InAl₃Sb₄ (No. 156), carriers: holes | full matrix elements in PBEsol, on HSE06's bands | μh from full matrix elements: 610 cm² V⁻¹ s⁻¹
2H-AlP, carriers: holes | full matrix elements in PBEsol, on HSE06's bands | μh from full matrix elements: 100 cm² V⁻¹ s⁻¹
WSe₂ (No. 160), carriers: holes | full matrix elements in PBEsol, on HSE06's bands | μh from full matrix elements: 410 cm² V⁻¹ s⁻¹
1T-HfSe₂, carriers: holes | full matrix elements in PBEsol, on HSE06's bands | μh from full matrix elements: 110 cm² V⁻¹ s⁻¹
MoSeS (No. 186), carriers: holes | full matrix elements in PBEsol, on HSE06's bands | μh from full matrix elements: 410 cm² V⁻¹ s⁻¹
rhombohedral BN, carriers: holes | full matrix elements in PBEsol, on HSE06's bands (remark: not converged) | μh from full matrix elements: 130 cm² V⁻¹ s⁻¹
sphalerite-type CdSe, carriers: holes | full matrix elements in PBEsol, on HSE06's bands | μh from full matrix elements: 52 cm² V⁻¹ s⁻¹
LiAl₃GeSb₂ (No. 44), carriers: holes | full matrix elements in PBEsol, on HSE06's bands | μh from full matrix elements: 890 cm² V⁻¹ s⁻¹
Be5Te4S (Cc) | full matrix elements in PBEsol, on HSE06's bands | μh from full matrix elements: 510 cm² V⁻¹ s⁻¹
InS (No. 58) | full matrix elements in PBEsol, on HSE06's bands | μh from full matrix elements: 66 cm² V⁻¹ s⁻¹
WMoS4 (P-6m2), carriers: holes | full matrix elements in PBEsol, on HSE06's bands | μh from full matrix elements: 490 cm² V⁻¹ s⁻¹
PtGeS (P213), carriers: both | full matrix elements in PBEsol, on HSE06's bands | μh from full matrix elements: 430 cm² V⁻¹ s⁻¹